DFT results

KTa8C8 (space group I4/mmm) was studied in revTPSS, where its density ρ equals 12.36 g/cc and its electronic DOS g(E$_F$) equals 0.31 per eV per atom.
Within DFT (r2SCAN), SrMgB$_2$O$_5$ (space group P2$_1$, monoclinic) is found to have a density ρ of 3.66 g/cc, an energy above the convex hull of competing phases of 49 meV per atom and an E$_{coh}$ per atom of 6.22 eV/atom. In the lab, SrMgB2O5 (P21/c) shows a density of 3.499 g/cm³ (calculated from X-ray cell, X-ray diffraction).
Within DFT (r2SCAN), Ni$_6$RuZn (space group Fm$\bar{3}$m, cubic) is found to have a density ρ of 9.52 g/cc, an E$_{coh}$ per atom of 4.48 eV/atom and an electronic DOS g(E$_F$) of 0.775 per eV per atom.
Cu$_{17}$Mg$_7$O$_{24}$ (space group Pmm2, orthorhombic) was studied in r2SCAN+U, where its density ρ equals 5.70 g/cc and its energy above the convex hull of competing phases equals 27 meV per atom.
Within DFT (r2SCAN), Co2HfGe (space group Pnma) is found to have a density ρ of 10.88 g/cc, an energy above the convex hull of competing phases of 141 meV per atom, an E$_{coh}$ per atom of 5.26 eV/atom and an electronic DOS g(E$_F$) of 0.34 per eV per atom.
Within DFT (r2SCAN), CaLaMgTaO$_6$ (space group Pc, monoclinic) is found to have a density ρ of 6.47 g/cc, an energy above the convex hull of competing phases of -23 meV per atom and an E$_{coh}$ per atom of 6.67 eV/atom.
ScTaN (space group P4/nmm) was studied in DFT (r2SCAN), where its density ρ equals 9.57 g/cc, its energy above the convex hull of competing phases equals 87 meV per atom, its E$_{coh}$ per atom equals 6.94 eV/atom and its electronic DOS g(E$_F$) equals 0.54 per eV per atom.
Within DFT (r2SCAN), Lu$_2$AgCuS$_4$ (space group P3m1, trigonal) is found to have a density ρ of 6.43 g/cc, an energy above the convex hull of competing phases of 6 meV per atom and an E$_{coh}$ per atom of 4.92 eV/atom.